| formula | symmetry | method | remark | result |
|---|---|---|---|---|
| Fe4Hf5Ni2Ti | #139 | PET-OMat-S (machine-learned potential) | - | volume 15.2 Å³ per atom |
| FePdCu2 | P4mm | r²SCAN | without LO-TO splitting | highest zone-center phonon frequency 255 cm⁻¹ |
| BaLi2Se2 | #164 | GGA-PBEsol | - | mean electron effective mass 0.61 electron masses |
| Al2STe2 | #44 | r²SCAN | - | highest zone-centre vibration of the computed cell 472.8 cm⁻¹ |